DFT results

Task: estimate the LAK on r2SCAN geometries result for a Ga atom (bonded to 4 O; 3.85 Å from the defect) at an O vacancy holding two H (charge +2; as one H on metal and a hydroxyl; the missing O was bonded to 2 Ga and 1 Zn; nearest metals Ga at 1.7 Å, Ga at 1.9 Å, In at 4.0 Å, Ga at 4.0 Å and Zn at 4.2 Å) in reduced-density amorphous InGaZnO₄ (ρ = 5.24 g cm⁻³) (remark: such values missed their lab check; a learned potential made the glass).
Answer: ⁷¹Ga NMR quadrupolar coupling parameter C_Q -8.0 MHz

Q: What does LAK on r2SCAN geometries give for a Ga atom (bonded to 5 O; 3.48 Å from the defect) at interstitial H (charge -1; as H on metal; nearest metals Ga at 1.6 Å, Ga at 2.4 Å, Ga at 2.6 Å, Ga at 2.9 Å and Ga at 2.9 Å) in am-Ga₂O₃ (remark: such values missed their lab check; a learned potential made the glass; the structure isn't a minimum in HSE06; usually not the lowest form at this charge)?
A: The ⁷¹Ga NMR quadrupolar coupling parameter C_Q is 11.6 MHz.

Task: estimate the r2SCAN result for a Ga atom (bonded to 5 O at 1.86 to 2.08 Å) in amorphous In-Ga-Zn oxide (In:Ga:Zn = 2:1:1) (defect-free, quenched sample 1) (remark: such values missed their lab check; a learned potential made the glass).
Answer: ⁷¹Ga NMR quadrupolar coupling parameter C_Q 13.1 MHz and η_Q 0.63